Compound & Space group & Case & Method & Remark & Magnetization M [Bohr magnetons per atom] & lab value \\
\hline
rubidium chromium tin selenide (RbCrSnSe$_4$) & P1 & - & MGGAC & - & 0.43 & - \\
Zr-Fe-Cu compound Zr$_4$FeCu$_3$ & Pmmm & - & r²SCAN & - & 0.13 & - \\
Ti-Fe-Al compound TiFe$_2$Al & Fm$\bar{3}$m & - & r2SCAN+SOC & - & 0.24 & TiFe2Al (phase not stated): saturation moment per atom = 0.0275 μB (4.2 K) \\
Ni3In & P63/mmc & at 12 GPa & GGA-PBEsol & - & 0.11 & - \\
tin titanium hydride (SnTiH$_6$) & Fm$\bar{3}$m & - & r²SCAN & - & 0.25 & - \\
Co$_6$SiSb & P4/mmm & under uniaxial strain of -1.5% in the [001] direction & GGA-PBEsol & - & 0.19 & - \\
manganese gallium germanide (Mn$_4$GaGe$_3$) & R3 & - & r²SCAN & - & 1.29 & - \\
hexagonal Gd$_2$O$_3$ & - & +0.8% (11$\bar{2}$0) biaxial strain & GGA-PBEsol & - & 2.80 & - \\
iron cadmium germanide (Fe$_4$Cd$_3$Ge) & P4/mmm & lattice fixed to that of Fe$_4$Al$_3$Ge & TM & - & 0.65 & - \\
Mn-Fe-Al compound MnFe$_2$Al & F$\bar{4}$3m & - & LDA & not the ground state; doubtful: the run may have ended in a false, metastable or unconverged electronic or spin state & 0.54 & MnFe2Al (L21): saturation moment per atom = 0.395 μB (spontaneous magnetisation at 4.2 or 5 K) \\
Ru-Pd compound RuPd$_8$ & I4/mmm & - & MS1 & - & 0.59 & - \\
CmS$_2$ & P2$_1$/m & - & GGA-PBEsol & - & 0.00 & - \\
Ti-W-Cu-Co compound TiW$_2$CuCo$_8$ & P3m1 & - & GGA-PBEsol & - & 0.25 & - \\
cesium manganese fluoride (Cs$_2$MnF$_6$) & P$\bar{3}$m1 & +2% biaxial (0001) strain at constant perpendicular cell length & HSE & - & 0.33 & - \\
WCuO$_3$F$_2$ & P2$_1$/m & at 16 GPa & BEEF-vdW & - & 0.14 & - \\
Sr2RuFeO6 & C2/m & - & OFR2 & - & 0.64 & - \\
nickel germanide (Ni$_5$Ge) & C2/m & +2% (100) biaxial strain & vdW-DF2 & - & 0.12 & - \\
vanadium molybdenum oxide (VMo$_2$O$_8$) & P$\bar{3}$m1 & - & r2SCAN+rVV10 & - & 0.09 & - \\
hafnium tungsten vanadium selenide (Hf$_2$WV$_2$Se$_{10}$) & P$\bar{3}$m1 & - & PBEsol+SOC & - & 0.14 & - \\
Cr-Mn-Pt compound CrMnPt$_6$ & P4/mmm & - & TPSS & - & 0.87 & - \\
ordered MgMnS$_{1.5}$Se$_{0.5}$ & Cm & under uniaxial strain of +1% in the [001] direction & TASK & - & 0.00 & - \\
Mn-Sn compound Mn$_3$Sn & P6$_3$/mmc & - & r²SCAN & - & 2.79 & - \\
vanadium niobium tungsten selenide (VNb$_2$WSe$_8$) & Pmm2 & - & HSE06+D3(BJ) & doubtful & 0.22 & - \\
Ti3CrC4 & R-3m & - & r²SCAN & - & 0.19 & - \\